compound; symmetry; system; functional; remark; result
rutile-type TiO₂ with 2 La on the Ti sublattice and 2 F on the O sublattice per 8-formula-unit cell; -; lowest arrangement found, stress-free, space group P1, the ideal rutile cell's axes a ≤ b; DFT (LDA); "not checked against measurements; the rutile cell is partly reconstructed; undoped rutile TiO2 comes out much too soft; includes local shifts around the defects"; "mean polar displacement of Ti along a 0.004 Å; mean polar displacement of Ti along b 0.031 Å; mean polar displacement of Ti along c 0.018 Å; ionic polarization from formal charges 6.4 μC/cm²"
C on S's site beside a vacancy of S across the layer in free-standing monolayer 2H-WS2; -; -; hybrid DFT (HSE06); not checked against measurements; formation energy when neutral (from graphite and α-S) 5.74 eV
bixbyite In2O3; Ia-3; N on O's site, neutral, 1 unpaired electron; PBEsol (partly with r²SCAN force constants) + T-matrix and Boltzmann transport; "the same calculation in r2SCAN missed its lab check; leaves out scattering by the defect's spin or reorientation"; "lattice thermal conductivity at 300 K (1e17 defects/cm³) 12.8 W/(m K); lattice thermal conductivity at 300 K (1e18 defects/cm³) 12.8 W/(m K); lattice thermal conductivity at 300 K (1e19 defects/cm³) 12.7 W/(m K); lattice thermal conductivity at 300 K (1e20 defects/cm³) 11.8 W/(m K); lattice thermal conductivity at 300 K (1e21 defects/cm³) 8.47 W/(m K)"
pair of neutral Br and Y atoms in vacuum; -; lowest electronic state found, head-on collision, by centre-of-mass energy; scalar-relativistic MP2; not checked against measurements; distance of closest approach (at 3000 eV) 0.4459 Å
(Ga + Sb)-doped rutile TiO₂ (8-f.u. cell, Ti sites substituted with 1 Ga and 1 Sb); -; lowest arrangement found, stress-free, space group Imm2; r²SCAN+rVV10; not checked against measurements; largest displacement of O from its ideal site 0.03 Å
unsupported 8-cation-layer ZrO₂ (011) slab cleaved from the monoclinic P21/c phase; -; with 1 × (O replaced by 2 Cl) on each face per 38 Å² cell; LDA on r²SCAN+rVV10 geometries; not checked against measurements; "surface energy (mean of both faces, relative to the crystal and free HCl and H2O at 0 K) 0.55 J/m2; energy relative to the bulk monoclinic (P21/c) phase and free HCl and H2O at 0 K 163.6 meV per cation; energy change from the bare film (per O replaced by 2 Cl, taking up HCl and giving off H2O, negative if favorable) -2.690 eV; magnitude of the difference between its faces' vacuum levels 0.00 eV"
4H-SiC; P63mc; Zn on C's site, 4H polytype, hexagonal (h) C site, charge -1, 1 unpaired electron, no free-carrier scattering, 1e20 defects/cm³, averaged over directions; PBEsol (partly with r²SCAN force constants) + T-matrix and Boltzmann transport; "the same calculation in r2SCAN missed its lab check on dopants that give free carriers; the defect's scattering is probably a little low; leaves out scattering by the defect's spin or reorientation; rough, as its electronic state depends on the k-points; sensitive to a small gap between the defect's levels"; "lattice thermal conductivity at 300 K (free paths limited by boundaries to 20 nm) 20.7 W/(m K); lattice thermal conductivity at 300 K (free paths limited by boundaries to 100 nm) 37.2 W/(m K); lattice thermal conductivity at 300 K (free paths limited by boundaries to 1000 nm) 54.6 W/(m K)"
α-cristobalite SiO₂(101) with single silanols (one OH per surface Si) at 4.9 per nm²; -; "reaction O-WF5* + NH3 → O-WF4(NH2)* + HF (co-reactant's ligand exchange; following O-H* + WF6 → O-WF5* + HF; the grafted W is bonded to one O of the surface), 1.63 nm² cell"; transition-state theory on HSE06-D3(BJ)//r²SCAN+rVV10; "r2SCAN+rVV10 missed its lab check on barriers; a higher saddle may lie on the way; a lower path may exist; the products lie above the transition state"; "log10 of the rate of crossing the barrier in s⁻¹ (from the gas at 1 Torr, per free site, 100 °C) -4.4; log10 of the rate of crossing the barrier in s⁻¹ (from the gas at 1 Torr, per free site, 200 °C) -3.3; log10 of the rate of crossing the barrier in s⁻¹ (from the gas at 1 Torr, per free site, 300 °C) -2.6; log10 of the rate of crossing the barrier in s⁻¹ (from the gas at 1 Torr, per free site, 400 °C) -2.0; log10 of the rate constant of crossing the barrier in s⁻¹ (from the adsorbed state, 100 °C) -1.0; log10 of the rate constant of crossing the barrier in s⁻¹ (from the adsorbed state, 200 °C) 1.9"
initially clean Ge(100)-p(2×2) with buckled dimers after adsorption of 3.1 HF molecules per nm²; -; 1.28 nm² cell; r²SCAN+rVV10; -; "mean Bader charge before the modification (surface Ge bonded to 1 F of the added atoms) 0.10 e; mean Bader charge after the modification (surface Ge bonded to 1 F of the added atoms) 0.68 e; mean length of the intact back bonds to Ge before the modification (surface Ge bonded to 1 F of the added atoms) 2.529 Å; mean length of the intact back bonds to Ge after the modification (surface Ge bonded to 1 F of the added atoms) 2.467 Å"
bare W(110) slab; -; "(cyclopentadienyl)tris(dimethylamido)hafnium adsorbed on a full inhibitor layer of thiophene (bound by thiophene → C4H4S*; 2.7 per nm²), less one molecule per cell,, 1.48 nm² cell, gas at 10 Pa"; transition-state theory on rev-vdW-DF2//r²SCAN+rVV10; "not checked against measurements; its electronic state is in doubt; with estimated vibrations"; log10 of the equilibrium fractional coverage by the intact molecule, ignoring reactions (250 °C) -7.5
wurtzite AlN with Hf on 6.25% of the cation sites and compensating vacancies on 2.08% of the cation sites; -; (0001) film at -1% biaxial strain, one quasi-random Al44Hf3N48 cell; DFT (LDA); not checked against measurements; "static permittivity perpendicular to c (at fixed strain) 8.50; static permittivity along c (at fixed strain) 10.24"
the gas-phase oxidative addition NiCl2 + NH3 → NiH(NH2)Cl2; -; -; ωB97M-V//ωB97X-D3(BJ) (ωB97X-V for some structures); "this method missed its lab check on transition metals' reaction enthalpies; spin-contaminated; a species has a lower, rearranged form"; "reaction enthalpy at 298 K 213.6 kJ/mol; Gibbs energy of reaction at 100 °C and 1 bar 261.7 kJ/mol; Gibbs energy of reaction at 200 °C and 1 bar 273.9 kJ/mol; Gibbs energy of reaction at 300 °C and 1 bar 285.6 kJ/mol; Gibbs energy of reaction at 400 °C and 1 bar 297.0 kJ/mol"
bcc Mo Σ5 (310)[001] symmetrical tilt grain boundary containing Ni; -; substituting for Mo, 1.27 solute atoms per nm²; r²SCAN + Landauer transport; "this method missed its lab check on pure metals' clean boundaries; may not be converged"; "specific resistance added to the clean boundary's 0.099 fΩ m²; specific resistance 0.765 fΩ m²; mean electron reflection probability 48.4 %; Landauer conductance per area 0.6330 ×10¹⁵ S/m²"
bare β-Si3N4(0001); -; "C atom (bonded to 3 H and N; 1.9 Å above the adsorbate-free surface's top heavy atom) of intact adsorbed SiMe3(NMe2), coverage 0.67 per nm²"; HSE06 ΔSCF on r²SCAN+rVV10 geometries; "its lab check passed, but had no case like this; the surface is metastable, as it has a lower form; at best metastable, as a reacted form is lower"; core-level C 1s binding energy (from the vacuum level of the adsorbate-free surface, calibrated to one measured line) 290.99 eV
hydroxylated monoclinic HfO₂(-111) surface (2.3 terminal OH/nm², 2.3 bridging OH/nm²); -; C atom (bonded to H, N and C, and to Hf of the surface) of intact adsorbed pyrrole, coverage 0.76 per nm²; r²SCAN+rVV10; -; "bond length C-H 1.08 Å; bond length C-N 1.38 Å; bond length C-C 1.39 Å; bond length C-Hf (to the surface) 2.74 Å; height above the adsorbate-free surface's top heavy atom 1.1 Å"
the gas-phase dissociation GaMe2Ph → GaMePh + CH3; -; -; r²SCAN-D4//ωB97X-D3(BJ); not checked against measurements; bond dissociation energy at 0 K 3.03 eV
amorphous oxide with a metal composition of In:Ga:Zn = 5:1:3; -; "In atom (neighbours O at 2.03, 2.07, 2.17, 2.23 and 2.25 Å; nearest metal In at 3.01 Å; 2.63 Å from the defect) at an O vacancy (charge +1; the missing O was bonded to 4 In; nearest metals In at 2.0 Å, In at 2.4 Å, In at 2.6 Å, In at 2.6 Å and Zn at 3.3 Å)"; DFT (r2SCAN); "a learned potential made the glass; it may ionize in a larger cell"; "net s spin on the atom (in its PAW sphere) 0.003 electrons; net p spin on the atom (in its PAW sphere) 0.004 electrons; net d spin on the atom (in its PAW sphere) 0.005 electrons"
Ta-doped InGaZnO₄ (R3m, 25% of In sites substituted, 3.1×10²¹ cm⁻³); -; crystal with Ga and Zn in separate layers, periodic array of neutral dopants, at the undoped r2SCAN lattice, no spin-orbit coupling; DFT (r2SCAN); "not checked against measurements; its carriers are neither clearly free nor bound"; "mean energy of the second-lowest majority-spin Ta d level in the conduction band (above the valence band edge) 4.01 eV; bottom of the second-lowest majority-spin Ta d level in the conduction band (above the valence band edge) 3.65 eV; top of the second-lowest majority-spin Ta d level in the conduction band (above the valence band edge) 4.38 eV; filling of the second-lowest majority-spin Ta d level in the conduction band 0.0 %; share on Ta of the second-lowest majority-spin Ta d level in the conduction band 63 %"
reduced-density amorphous InGaZnO₄ (ρ = 5.24 g cm⁻³); -; "Ga atom (bonded to 4 O; 3.24 Å from the defect) at an O vacancy holding two H (charge +2; as one H on metal and a hydroxyl; the missing O was bonded to 2 In and 1 Ga; nearest metals Ga at 1.8 Å, In at 2.3 Å, In at 2.4 Å, Ga at 3.2 Å and In at 3.4 Å)"; DFT (r2SCAN); "not checked against measurements; a learned potential made the glass; without the cell's charged background, about 0.2 eV higher per unit of positive charge; with the core hole its sign may differ"; "initial-state Ga 1s binding-energy shift (relative to its element's mean in the defect-free film) 0.36 eV; initial-state Ga 1s binding-energy shift (relative to the same atom without the defect) 0.45 eV"
one Kr atom on free-standing monolayer h-BN with a triangular nine-atom hole (six B and three N) whose 9 rim atoms each carry one H; -; -; transition-state theory on r²SCAN+rVV10; "not checked against measurements; rough, by a factor of ten or more; no tunnelling"; "log10 of the rate of crossing the barrier through the sheet in s⁻¹ (per opening, from the gas at 1 bar, 25 °C) 3.5; log10 of the prefactor for crossing the barrier through the sheet in s⁻¹ (per opening, from the gas at 1 bar, 25 °C) 6.1; log10 of the rate of crossing the barrier through the sheet in s⁻¹ (per opening, from the gas at 1 bar, 400 °C) 5.1; log10 of the prefactor for crossing the barrier through the sheet in s⁻¹ (per opening, from the gas at 1 bar, 400 °C) 6.3"
B at the Rh(111)/N-terminated wurtzite AlN(000-1) coincidence interface; -; one solute atom per 0.75 nm², matched at 4:3 surface cells, rotated by 30°, AlN strained by -0.1% and -0.1%; DFT (PBEsol); "the same calculation in r2SCAN missed its lab check; an idealized interface, with no sites tried inside the AlN; includes a transfer of charge that parted faces wouldn't have"; Rice-Wang change in the work of separation per solute atom (negative if embrittling) (solute on the AlN fracture surface) -3.97 eV
SiC adsorbed on Ni-terminated δ-Ni₂Si(100) (axes b < a < c); -; -; RPBE//rev-vdW-DF2; "the same calculation in rev-vdW-DF2 missed its lab check; the surface itself rearranges"; formation energy (against CH4(g), SiH4(g) and H2(g)) 2.45 eV
CaTiO₃ (perovskite); -; (111) film at 0% biaxial strain, space group Pnma, pseudocubic axes a ≤ b ≤ c, single domain at 0 K and fixed strain; DFT (LDA); "the same calculation in r2SCAN+rVV10 missed its lab check; functionals disagree over twofold along one direction; functionals disagree on whether it's polar; r2SCAN+rVV10 overestimates undoped CaTiO3's permittivity"; "mean static permittivity 243; static permittivity normal to the film 201; static permittivity along a 145; static permittivity along b 293; static permittivity along c 293"
intermetallic Ni₂Al₃; P-3m1; off-center substitutional Cl at the Ni site; r²SCAN + defect scattering theory; not checked against measurements; "residual resistivity in the dilute limit (averaged over directions) 28.3 μΩ cm per at.%; residual resistivity in the dilute limit (along a) 23.8 μΩ cm per at.%; residual resistivity in the dilute limit (along c) 37.4 μΩ cm per at.%"